{"compound": "Ru₂PtAl₃", "space_group": "#123", "method": "PET-OMat-S (machine-learned potential)", "lowest optical phonon at the zone centre (negative if imaginary) [cm⁻¹]": 85.22}